Computed values

crystal  case  method  remark  A_iso(¹³⁹La) [MHz]  lanthanum-139 axial hyperfine parameter b (with A∥ = a + 2b) [MHz]
hexagonal lanthanum sesquioxide  oxygen-silicon pair (Oᵢ–Si_La), charge +2, spin 1/2, about Cs symmetry, nucleus: La with 7 O at 2.33 to 2.69 Å, 3.55 Å from the atom with the most spin  r2SCAN on HSE06 geometries  the isotropic part lacks core polarization  27.5  12.1